Q: What does DFT-r2SCAN give for rock-salt ZrN (Fm-3m) (spin-orbit: if heavy)?
A: The phonon-limited resistivity at 300 K along the most conductive direction (r2SCAN, with any spin-orbit correction) is 14.45 μΩ cm, the r2SCAN electrical resistivity anisotropy ratio (max/min, including any SOC correction) is 1.00, the phonon-limited resistivity at 77 K from the Ziman formula (r2SCAN, including any spin-orbit correction) is 1.39 μΩ cm, the temperature coefficient of the phonon-limited resistivity at 300 K (r2SCAN, with any spin-orbit correction) is 0.421 % per K, the Drude relaxation time at 300 K (r2SCAN, with any spin-orbit correction) is 4.3 fs and the ħω_p (r2SCAN, incl. any SOC correction) is 8.90 eV.

Task: estimate the DFT-r2SCAN result for Zr4BN (Imma).
Answer: phonon-limited resistivity at 300 K along the most conductive direction (r2SCAN, with any spin-orbit correction) 27.34 μΩ cm

Q: What does DFT-r2SCAN give for Co3CuAl4Si2 (P-3m1) (spin-orbit: if heavy)?
A: The phonon-limited resistivity at 300 K along the most conductive direction (r2SCAN, with any spin-orbit correction) is 10.65 μΩ cm, the r2SCAN electrical resistivity anisotropy ratio (max/min, including any SOC correction) is 1.19, the phonon-limited resistivity at 77 K from the Ziman formula (r2SCAN, including any spin-orbit correction) is 0.85 μΩ cm, the temperature coefficient of the phonon-limited resistivity at 300 K (r2SCAN, with any spin-orbit correction) is 0.417 % per K, the Drude relaxation time at 300 K (r2SCAN, with any spin-orbit correction) is 30.8 fs and the intraband plasma energy at the r2SCAN level is 3.76 eV.

Q: What does DFT-r2SCAN give for Ti$_3$C$_2$S (P6$_3$/mmc, No. 194) (spin-orbit: if heavy)?
A: The phonon-limited resistivity at 300 K along the most conductive direction (r2SCAN, with any spin-orbit correction) is 19.16 μΩ cm, the r2SCAN electrical resistivity anisotropy ratio (max/min, including any SOC correction) is 1.40, the electron-phonon resistivity at 77 K in the Ziman approximation is 1.02 μΩ cm, the temperature coefficient of the phonon-limited resistivity at 300 K (r2SCAN, with any spin-orbit correction) is 0.486 % per K, the Drude relaxation time at 300 K (r2SCAN, with any spin-orbit correction) is 37.3 fs and the ħω_p (r2SCAN, incl. any SOC correction) is 2.49 eV.

Task: estimate the DFT-r2SCAN result for ZrSc$_3$N$_4$ (Cmmm, No. 65) (spin-orbit: if heavy).
Answer: phonon-limited resistivity at 300 K along the most conductive direction (r2SCAN, with any spin-orbit correction) 11.13 μΩ cm, r2SCAN electrical resistivity anisotropy ratio (max/min, including any SOC correction) 1.01, electron-phonon resistivity at 77 K in the Ziman approximation 0.39 μΩ cm, temperature coefficient of the phonon-limited resistivity at 300 K (r2SCAN, with any spin-orbit correction) 0.524 % per K, Drude relaxation time at 300 K (r2SCAN, with any spin-orbit correction) 17.1 fs and ħω_p (r2SCAN, incl. any SOC correction) 5.07 eV

Q: What does DFT-r2SCAN give for Nb$_4$As$_3$Se (P$\bar{6}$m2, No. 187) (spin-orbit: if heavy)?
A: The phonon-limited resistivity at 300 K along the most conductive direction (r2SCAN, with any spin-orbit correction) is 18.80 μΩ cm, the r2SCAN electrical resistivity anisotropy ratio (max/min, including any SOC correction) is 1.55, the phonon-limited resistivity at 77 K from the Ziman formula (r2SCAN, including any spin-orbit correction) is 3.02 μΩ cm, the temperature coefficient of the phonon-limited resistivity at 300 K (r2SCAN, with any spin-orbit correction) is 0.377 % per K, the Drude relaxation time at 300 K (r2SCAN, with any spin-orbit correction) is 22.2 fs and the ħω_p (r2SCAN, incl. any SOC correction) is 3.00 eV.

Task: estimate the DFT-r2SCAN result for YRhAl5 (P4/mmm) (spin-orbit: if heavy).
Answer: phonon-limited resistivity at 300 K along the most conductive direction (r2SCAN, with any spin-orbit correction) 9.31 μΩ cm, r2SCAN electrical resistivity anisotropy ratio (max/min, including any SOC correction) 2.13, phonon-limited resistivity at 77 K from the Ziman formula (r2SCAN, including any spin-orbit correction) 1.28 μΩ cm, temperature coefficient of the phonon-limited resistivity at 300 K (r2SCAN, with any spin-orbit correction) 0.386 % per K, Drude relaxation time at 300 K (r2SCAN, with any spin-orbit correction) 17.7 fs and ħω_p (r2SCAN, incl. any SOC correction) 4.94 eV

Q: What does DFT-r2SCAN give for Sc$_2$GeSi (Amm2, No. 38) (spin-orbit: if heavy)?
A: The phonon-limited resistivity at 300 K along the most conductive direction (r2SCAN, with any spin-orbit correction) is 9.43 μΩ cm, the r2SCAN electrical resistivity anisotropy ratio (max/min, including any SOC correction) is 6.20, the electron-phonon resistivity at 77 K in the Ziman approximation is 1.90 μΩ cm, the temperature coefficient of the phonon-limited resistivity at 300 K (r2SCAN, with any spin-orbit correction) is 0.394 % per K, the Drude relaxation time at 300 K (r2SCAN, with any spin-orbit correction) is 16.4 fs and the ħω_p (r2SCAN, incl. any SOC correction) is 3.94 eV.